Computed values

When Mn4C3O in Cmmm is calculated with HSE06 hybrid DFT, the total magnetic moment per atom is 1.68 μB per atom.